When Ti0.5Al0.5N (alloy) is measured, the Young's modulus is 450 GPa (film, sputtered coating, approximate value, residual stress -1.5 GPa). r²SCAN predicts that TiAlN2 (space group P4/mmm) has an electronic DOS in a window of about ±0.4 eV centered on the Fermi energy of 0.267 states/eV per atom, a Voigt–Reuss–Hill shear modulus of 197.4 GPa, a polycrystalline Young's modulus (Hill) of 479.2 GPa, a largest normal-mode wavenumber at the simulation cell's Brillouin-zone center of 653.5 cm^-1, an energy of mixing ΔE_mix (reference states: AlN and TiN, both in space group Fm-3m) of 186.4 meV/atom and a Poisson's ratio (Voigt–Reuss–Hill average) of 0.214.
r²SCAN predicts that Co9NiIr2 (space group P-62m) has an electronic DOS in a window of about ±0.4 eV centered on the Fermi energy of 0.805 states/eV per atom, a spin polarisation in the vicinity of the Fermi level of -54.02 %, a largest normal-mode wavenumber at the simulation cell's Brillouin-zone center of 275.1 cm^-1, a largest atomic spin magnetic moment of 1.963 μB and an energy of mixing ΔE_mix (reference states: Co3Ni and Co3Ir, both in space group P-6m2) of -26.65 meV/atom.